DFT results

## bare amorphous HfO2 surface, etch step SOCl2(g) → Cl (on 1 Hf) + SOCl (on 1 Hf and 1 O) (SOCl2 breaking its S-Cl bond), cell area 1.19 nm²
r2SCAN+rVV10 results
remark: one patch of a glass that a learned potential made
Cl-S separation at the saddle point (bond broken in the reaction): 2.35 angstrom
lower limit of the imaginary vibrational frequency at the transition state: 72 1/cm